Task: estimate the r²SCAN result for a Ga atom (bonded to 4 O and 1 H; to 4 O without the defect; 1.84 Å from the defect) at an O vacancy holding two H (charge 0; as two H on metals; the missing O was bonded to 3 Ga; nearest metals Ga at 1.9 Å, Ga at 2.3 Å, Ga at 2.7 Å, Ga at 3.0 Å and Ga at 3.3 Å) in non-crystalline In-Ga oxide of metal composition In:Ga = 1:2 (remark: not checked against measurements; a learned potential made the glass; includes a lasting rearrangement of the glass; with the core hole its sign may differ).
Answer: initial-state ΔBE(Ga 1s) vs. the Ga mean in the defect-free film 0.04 eV and initial-state Ga 1s core-level shift (CLS) from the same atom's binding energy in the pristine structure -0.11 eV

Task: estimate the r²SCAN result for a Ga atom (bonded to 4 O; 3.62 Å from the defect) at an O vacancy holding one H (charge -1; as H on metal; the missing O was bonded to 1 In, 1 Ga and 1 Zn; nearest metals Zn at 1.7 Å, Ga at 1.9 Å, In at 2.6 Å, Ga at 3.0 Å and Ga at 3.4 Å) in amorphous mixed oxide of indium, gallium and zinc in the atomic proportions 1:2:1 (remark: not checked against measurements; a learned potential made the glass; it may ionize in a larger cell; metals trap two of the electrons, and in HSE06 such forms are almost never as stable as charge +1; without the cell's charged background, about 0.2 eV higher per unit of positive charge; with the core hole its sign may differ).
Answer: initial-state ΔBE(Ga 1s) vs. the Ga mean in the defect-free film -0.16 eV and initial-state Ga 1s core-level shift (CLS) from the same atom's binding energy in the pristine structure -0.09 eV

Task: estimate the r²SCAN result for a Ga atom (bonded to 5 O; to 4 O without the defect; 3.52 Å from the defect) at an O vacancy with one H 4.8 Å away (charge -1; as H on metal; the missing O was bonded to 1 In and 2 Zn; the metals nearest to the vacant site are In at 1.4 Å, Zn at 2.0 Å, Zn at 2.5 Å, Zn at 3.1 Å and Zn at 3.3 Å) in amorphous mixed oxide of indium, gallium and zinc in the atomic proportions 1:1:2 (remark: not checked against measurements; a learned potential made the glass; metals trap two of the electrons, and in HSE06 such forms are almost never as stable as charge +1; without the cell's charged background, about 0.2 eV higher per unit of positive charge; with the core hole its sign may differ).
Answer: initial-state ΔBE(Ga 1s) vs. the Ga mean in the defect-free film -0.47 eV and initial-state Ga 1s core-level shift (CLS) from the same atom's binding energy in the pristine structure -0.45 eV

Q: What does r²SCAN give for a Ga atom (bonded to 4 O; 3.55 Å from the defect) at interstitial H (charge -1; as H on metal; nearest metals Ga at 1.7 Å, Zn at 1.7 Å, Ga at 3.0 Å, Ga at 3.1 Å and Ga at 3.2 Å) in non-crystalline Ga-Zn oxide of metal composition Ga:Zn = 5:1 (remark: not checked against measurements; a learned potential made the glass; usually not the lowest form at this charge; includes a lasting rearrangement of the glass; without the cell's charged background, about 0.2 eV higher per unit of positive charge; with the core hole its sign may differ)?
A: The initial-state ΔBE(Ga 1s) vs. the Ga mean in the defect-free film is -0.11 eV and the initial-state Ga 1s core-level shift (CLS) from the same atom's binding energy in the pristine structure is -0.11 eV.

Task: estimate the r²SCAN result for a Ga atom (bonded to 5 O; to 4 O without the defect; 2.98 Å from the defect) at interstitial H (charge -1; as a hydroxyl; nearest metals Ga at 2.4 Å, In at 2.7 Å, Ga at 2.8 Å, Ga at 3.0 Å and Ga at 3.0 Å) in amorphous mixed oxide of indium, gallium and zinc in the atomic proportions 3:2:1 (remark: not checked against measurements; a learned potential made the glass; metals trap two of the electrons, and in HSE06 such forms are almost never as stable as charge +1; without the cell's charged background, about 0.2 eV higher per unit of positive charge; with the core hole its sign may differ).
Answer: initial-state ΔBE(Ga 1s) vs. the Ga mean in the defect-free film 0.04 eV and initial-state Ga 1s core-level shift (CLS) from the same atom's binding energy in the pristine structure -0.23 eV

Q: What does r²SCAN give for a Ga atom (bonded to 5 O; 3.96 Å from the defect) at an O vacancy holding one H (charge +1; as H on metal; the missing O was bonded to 3 In and 1 Ga; nearest metals In at 2.2 Å, In at 2.2 Å, In at 2.2 Å, Ga at 2.3 Å and Ga at 4.0 Å) in non-crystalline In-Ga oxide of metal composition In:Ga = 2:1 (remark: not checked against measurements; a learned potential made the glass; without the cell's charged background, about 0.2 eV higher per unit of positive charge; with the core hole its sign may differ)?
A: The initial-state ΔBE(Ga 1s) vs. the Ga mean in the defect-free film is -0.17 eV and the initial-state Ga 1s core-level shift (CLS) from the same atom's binding energy in the pristine structure is 0.05 eV.

Q: What does r²SCAN give for a Ga atom (neighbours O at 1.84, 1.87 and 1.87 Å; H at 1.67 Å; nearest metal Ga at 2.98 Å; 1.67 Å from the defect) at an O vacancy holding one H (charge +1; as H on metal; the missing O was bonded to 3 Ga; nearest metals Ga at 1.7 Å, Ga at 2.0 Å, Ga at 2.3 Å, Ga at 3.3 Å and In at 3.5 Å) in amorphous In-Ga oxide (In:Ga = 1:1) (remark: not checked against measurements; a learned potential made the glass; without the cell's charged background, about 0.2 eV higher per unit of positive charge; with the core hole its sign may differ)?
A: The initial-state ΔBE(Ga 1s) vs. the Ga mean in the defect-free film is 0.37 eV and the initial-state Ga 1s core-level shift (CLS) from the same atom's binding energy in the pristine structure is 0.30 eV.

Q: What does r²SCAN give for a Ga atom (neighbours O at 1.81, 1.83, 1.86 and 1.88 Å; nearest metal Ga at 2.82 Å) in non-crystalline In-Ga oxide of metal composition In:Ga = 1:5 (sample 7, generated by quenching, no defect introduced) (remark: not checked against measurements; a learned potential made the glass)?
A: The initial-state ΔBE(Ga 1s) vs. the Ga mean in the defect-free film is 0.09 eV.

Task: estimate the r²SCAN result for a Ga atom (bonded to 4 O; 3.17 Å from the defect) at interstitial H (charge -1; as H on metal; nearest metals Ga at 1.6 Å, Ga at 2.5 Å, Ga at 2.9 Å, Ga at 3.0 Å and Ga at 3.2 Å) in amorphous Ga-Zn oxide (Ga:Zn = 2:1) (remark: not checked against measurements; a learned potential made the glass; usually not the lowest form at this charge; without the cell's charged background, about 0.2 eV higher per unit of positive charge; with the core hole its sign may differ).
Answer: initial-state ΔBE(Ga 1s) vs. the Ga mean in the defect-free film 0.16 eV and initial-state Ga 1s core-level shift (CLS) from the same atom's binding energy in the pristine structure -0.16 eV

Task: estimate the r²SCAN result for a Ga atom (bonded to 4 O; 3.99 Å from the defect) at interstitial H (charge +1; as a hydroxyl; nearest metals Ga at 2.6 Å, In at 2.7 Å, In at 2.7 Å, Zn at 3.2 Å and Ga at 3.2 Å) in amorphous mixed oxide of indium, gallium and zinc in the atomic proportions 2:3:1 (remark: not checked against measurements; a learned potential made the glass; includes a lasting rearrangement of the glass; without the cell's charged background, about 0.2 eV higher per unit of positive charge; with the core hole its sign may differ).
Answer: initial-state ΔBE(Ga 1s) vs. the Ga mean in the defect-free film 0.11 eV and initial-state Ga 1s core-level shift (CLS) from the same atom's binding energy in the pristine structure 0.03 eV

Q: What does r²SCAN give for a Ga atom (bonded to 5 O; 3.98 Å from the defect) at an O vacancy (charge +2; the missing O was bonded to 4 Zn; nearest metals Zn at 2.3 Å, Zn at 2.5 Å, Zn at 2.7 Å, Zn at 2.7 Å and Ga at 3.3 Å) in amorphous Ga-Zn oxide (Ga:Zn = 1:1) (remark: not checked against measurements; a learned potential made the glass; without the cell's charged background, about 0.2 eV higher per unit of positive charge; with the core hole its sign may differ)?
A: The initial-state ΔBE(Ga 1s) vs. the Ga mean in the defect-free film is 0.41 eV and the initial-state Ga 1s core-level shift (CLS) from the same atom's binding energy in the pristine structure is 0.31 eV.

Task: estimate the r²SCAN result for a Ga atom (bonded to 4 O; 3.33 Å from the defect) at an O vacancy holding one H (charge -1; as H on metal; the missing O was bonded to 2 Ga; nearest metals Ga at 1.9 Å, Ga at 2.3 Å, Zn at 2.6 Å, Ga at 2.9 Å and Zn at 3.0 Å) in amorphous mixed oxide of indium, gallium and zinc in the atomic proportions 1:4:1 (remark: not checked against measurements; a learned potential made the glass; metals trap two of the electrons, and in HSE06 such forms are almost never as stable as charge +1; without the cell's charged background, about 0.2 eV higher per unit of positive charge; with the core hole its sign may differ).
Answer: initial-state ΔBE(Ga 1s) vs. the Ga mean in the defect-free film -0.07 eV and initial-state Ga 1s core-level shift (CLS) from the same atom's binding energy in the pristine structure -0.04 eV

Q: What does r²SCAN give for a Ga atom (bonded to 5 O; 3.73 Å from the defect) at interstitial H (charge -1; as H on metal; nearest metals Zn at 1.6 Å, Ga at 2.9 Å, Zn at 3.0 Å, Zn at 3.2 Å and Ga at 3.4 Å) in non-crystalline Ga-Zn oxide of metal composition Ga:Zn = 1:2 (remark: not checked against measurements; a learned potential made the glass; usually not the lowest form at this charge; without the cell's charged background, about 0.2 eV higher per unit of positive charge; with the core hole its sign may differ)?
A: The initial-state ΔBE(Ga 1s) vs. the Ga mean in the defect-free film is 0.23 eV and the initial-state Ga 1s core-level shift (CLS) from the same atom's binding energy in the pristine structure is -0.20 eV.

Q: What does r²SCAN give for a Ga atom (bonded to 5 O; 3.25 Å from the defect) at interstitial H (charge -1; as H on metal; nearest metals Ga at 1.6 Å, Ga at 2.5 Å, Ga at 3.0 Å, Ga at 3.2 Å and Ga at 3.3 Å) in amorphous Ga₂O₃ (remark: not checked against measurements; a learned potential made the glass; usually not the lowest form at this charge; includes a lasting rearrangement of the glass; without the cell's charged background, about 0.2 eV higher per unit of positive charge; with the core hole its sign may differ)?
A: The initial-state ΔBE(Ga 1s) vs. the Ga mean in the defect-free film is -0.23 eV and the initial-state Ga 1s core-level shift (CLS) from the same atom's binding energy in the pristine structure is -0.24 eV.

Task: estimate the r²SCAN result for a Ga atom (bonded to 4 O; 3.75 Å from the defect) at an O vacancy holding one H (charge -1; as H on metal; the missing O was bonded to 2 Ga and 1 Zn; nearest metals Ga at 1.6 Å, Zn at 1.7 Å, Ga at 1.9 Å, Ga at 2.9 Å and Zn at 3.4 Å) in amorphous mixed oxide of indium, gallium and zinc in the atomic proportions 1:3:2 (remark: not checked against measurements; a learned potential made the glass; it may ionize in a larger cell; metals trap two of the electrons, and in HSE06 such forms are almost never as stable as charge +1; without the cell's charged background, about 0.2 eV higher per unit of positive charge; with the core hole its sign may differ).
Answer: initial-state ΔBE(Ga 1s) vs. the Ga mean in the defect-free film 0.09 eV and initial-state Ga 1s core-level shift (CLS) from the same atom's binding energy in the pristine structure -0.01 eV

Q: What does r²SCAN give for a Ga atom (bonded to 4 O; 3.06 Å from the defect) at an O vacancy with one H 2.2 Å away (charge -1; as H on metal; the missing O was bonded to 2 Ga and 1 Zn; the metals nearest to the vacant site are Ga at 1.6 Å, Ga at 1.6 Å, Zn at 2.1 Å, Ga at 3.2 Å and Zn at 3.4 Å) in InGaZnO₄ quenched into the amorphous state at 3 K ps⁻¹ (remark: not checked against measurements; a learned potential made the glass; metals trap two of the electrons, and in HSE06 such forms are almost never as stable as charge +1; without the cell's charged background, about 0.2 eV higher per unit of positive charge; with the core hole its sign may differ)?
A: The initial-state ΔBE(Ga 1s) vs. the Ga mean in the defect-free film is 0.14 eV and the initial-state Ga 1s core-level shift (CLS) from the same atom's binding energy in the pristine structure is 0.13 eV.